r²SCAN predicts that MgCdS2 [Amm2] (remark: doubtful) has a hole mass (harmonic mean over directions) of 1.089 m_e. LDA gives C24H16S2 [P21/c] a hole mass (harmonic mean over directions) of 2.783 m_e. r²SCAN predicts that Bi2Si3O9 [No. 176] (biaxially strained by +1.5% in the (10-10) plane, cell otherwise fixed) has a hole mass (harmonic mean over directions) of 2.318 m_e, an energy relative to the unstrained cell of 2.062 meV/atom and a mean in-plane stress, positive in tension of 1.979 GPa. rev-vdW-DF2 gives Sn5Se2I6 [C2/m] a hole mass (harmonic mean over directions) of 0.904 m_e. vdW-DF-C09 predicts that orthorhombic SnSe [No. 62] (uniaxial strain ε = +1.5% along [001]) has a hole mass (harmonic mean over directions) of 0.319 m_e. Measurements on unstrained SnSe (orthorhombic, Pnma) find a hole mass of 0.15 m_e (density-of-states). GGA-PBEsol predicts that LiAgTlAlS4 [I-4] (remark: doubtful) has a hole mass (harmonic mean over directions) of 0.785 m_e. AM05 gives CaAgTeF [No. 129] (+1% uniaxial deformation along [001], cell otherwise fixed) (remark: doubtful) a hole mass (harmonic mean over directions) of 0.412 m_e. r2SCAN+D3(BJ) gives AsCl5 [No. 12] (at 1 GPa) (remark: doubtful) a hole mass (harmonic mean over directions) of 1.420 m_e. GGA-PBEsol predicts that Cd2AlIn3Se8 [R-3m] has a hole mass (harmonic mean over directions) of 0.878 m_e, a shear modulus (Hill average) of 19.53 GPa, a Young's modulus (Hill average) of 52.99 GPa, an elastic constant C11 of 97.90 GPa and an elastic constant C12 of 48.43 GPa. PBEsol+D3(BJ) gives PbBi2O4 [No. 12] a hole mass (harmonic mean over directions) of 0.745 m_e. r²SCAN gives CuCNO [No. 186] (remark: doubtful) a hole mass (harmonic mean over directions) of 2.135 m_e. GGA-PBEsol predicts that RbLaS2 [No. 166] has a hole mass (harmonic mean over directions) of 0.750 m_e, a shear modulus (Hill average) of 23.05 GPa, a Young's modulus (Hill average) of 58.13 GPa, an elastic constant C11 of 80.13 GPa and an elastic constant C12 of 25.18 GPa. TASK gives Cs3SO4H [P-43m] a hole mass (harmonic mean over directions) of 0.707 m_e. BEEF-vdW predicts that In4SnS4 [No. 205] has a hole mass (harmonic mean over directions) of 0.513 m_e. SG4 predicts that C8H4N2S2 [P21/c] has a hole mass (harmonic mean over directions) of 2.664 m_e. TASK gives Lu2ZnPtO6 [C2/m] a hole mass (harmonic mean over directions) of 1.610 m_e. GGA-PBEsol predicts that ilmenite-type ZnGeO3 [R-3] (+0.75% shear strain between [0001] and [1-100]) (remark: doubtful) has a hole mass (harmonic mean over directions) of 2.045 m_e. r²SCAN gives Hf3Si3N8 [No. 5] (remark: doubtful) a hole mass (harmonic mean over directions) of 3.547 m_e. MGGAC predicts that LaScOSe2 [No. 129] has a hole mass (harmonic mean over directions) of 0.797 m_e. LDA gives H8TiN2F6 [No. 164] (remark: doubtful) a hole mass (harmonic mean over directions) of 5.196 m_e. GGA-PBEsol predicts that Ba4CuAuSb2 [P4/mmm] (on the lattice of Ba4CuAuAs2) (remark: doubtful: the gap is so narrow that the bands may be inverted) has a hole mass (harmonic mean over directions) of 0.099 m_e. r2SCAN-L gives Cs4HClBr2 [No. 10] (remark: doubtful) a hole mass (harmonic mean over directions) of 4.042 m_e. LDA gives KCs3I4 [Cmmm] a hole mass (harmonic mean over directions) of 0.900 m_e, a shear modulus (Hill average) of 5.60 GPa, a Young's modulus (Hill average) of 14.89 GPa, a Poisson's ratio (Hill average) of 0.328 and a longitudinal speed of sound in a polycrystal of 2.335 km/s. GGA-PBEsol predicts that Ga4Al3As7 [No. 146] (at 6 GPa) has a hole mass (harmonic mean over directions) of 0.184 m_e. GGA-PBEsol predicts that gurimite (Ba3V2O8) (remark: doubtful) has a hole mass (harmonic mean over directions) of 2.074 m_e. LDA gives BaB2O3F2 [No. 157] (remark: doubtful) a hole mass (harmonic mean over directions) of 1.868 m_e. MGGAC gives K2CaPbBr6 [Fm-3m] a hole mass (harmonic mean over directions) of 1.223 m_e and a median energy of the optical transitions of 8.416 eV. r²SCAN gives Bi2Si2O7 [No. 12] ((001) biaxial strain, ε = +0.5%) a hole mass (harmonic mean over directions) of 0.923 m_e, an energy relative to the unstrained cell of 0.253 meV/atom and a mean in-plane stress, positive in tension of 0.779 GPa. r²SCAN gives B2AsP [No. 115] a hole mass (harmonic mean over directions) of 0.252 m_e, a shear modulus (Hill average) of 154.2 GPa, a Young's modulus (Hill average) of 347.9 GPa, an elastic constant C11 of 375.5 GPa and an elastic constant C12 of 21.40 GPa. WC+SOC gives AlB2P2Sb [No. 156] (remark: doubtful: the gap is so narrow that the bands may be inverted) a hole mass (harmonic mean over directions) of 0.280 m_e. r²SCAN predicts that PbSiCl6 [No. 225] (remark: doubtful) has a hole mass (harmonic mean over directions) of 1.635 m_e. r²SCAN gives BiGa2AlN4 [No. 39] a hole mass (harmonic mean over directions) of 1.317 m_e and an energy relative to the I-4 order of 2.314 meV/atom.